amorphous oxide with a metal composition of In:Ga:Zn = 2:3:1, O atom (bonded to 3 In and 1 Ga at 2.11 to 2.26 Å), undefected host, quenched structure no. 6 | r²SCAN with semicore states (remark: such values missed their lab check; a learned potential made the glass) | quadrupole coupling C_Q of ¹⁷O 2.88 MHz
amorphous In-Ga-Zn oxide (In:Ga:Zn = 4:1:1), O atom (bonded to 3 In; to 4 In without the defect; 3.34 Å from the defect) at two interstitial H from a split H2 (charge 0; as one H on metal and a hydroxyl; the metals nearest to either H are In at 1.8 Å, In at 2.6 Å, In at 2.6 Å, In at 2.6 Å and In at 2.7 Å) | r2SCAN (remark: not checked against measurements; a learned potential made the glass; with the core hole its sign may differ) | initial-state O 1s binding-energy shift (relative to its element's mean in the defect-free film) -0.29 eV | initial-state O 1s binding-energy shift (relative to the same atom without the defect) -0.29 eV